Formula & Space group & Functional & Remark & Net magnetic moment [μB/atom] \\
\hline
Rb$_{12}$U$_{5}$IBr$_{36}$ & P$\bar{1}$ & r2SCAN+U & the magnetic order is undecided & 0.13 \\
Y$_{2}$HgMn$_{4}$Te$_{4}$O$_{24}$ & P1 & r2SCAN+U & the magnetic order is undecided & 0.00 \\
tau-boride Sc$_{2}$Ni$_{21}$B$_{6}$ & - & r²SCAN & - & 0.04 \\
HfVO$_{3}$ & R$\bar{3}$ & HSE06 & - & 0.00 \\
CsTi$_{10}$Ge$_{10}$Sb$_{10}$ & I4/mmm & r2SCAN+rVV10 & - & 0.00 \\
Ni9IrPt2 & C2/m & r²SCAN & - & 0.74 \\
ZrSn$_{2}$ & Fddd & r²SCAN & - & 0.00 \\
ScIr$_{7}$ & Fm$\bar{3}$m & r²SCAN & - & 0.00 \\
HfZr$_{2}$TiSi$_{6}$Se$_{2}$ & Pmma & r²SCAN & - & 0.00 \\
Lu$_{5}$Co$_{6}$Ni$_{5}$ & Imm2 & r²SCAN & - & 0.51 \\
Sc6SeS5 & C2/m & r²SCAN & - & 0.00 \\
Fe8TiO14 & R3 & r2SCAN+U & - & 0.14 \\
Cs$_{2}$Rb$_{2}$BaSrTh$_{2}$O$_{8}$ & Pma2 & r²SCAN & - & 0.00 \\
SnGe$_{3}$Se$_{4}$ & Pm & r2SCAN+rVV10 & - & 0.00 \\
In$_{15}$IrO$_{24}$ & C2 & HSE06 & - & 0.00 \\
ZrTaIr$_{2}$SnSb & P$\bar{4}$m2 & PBEsol & - & 0.00 \\